* Hf<sub>5</sub>Se<sub>4</sub>(110) (space group I4/m, no. 87): r²SCAN adsorption energy of whole H2O in r2SCAN -0.71 eV
* Zr5As2Te4 (space group C2/m), (20-1) surface: r²SCAN adsorption energy of whole H2O in r2SCAN -0.77 eV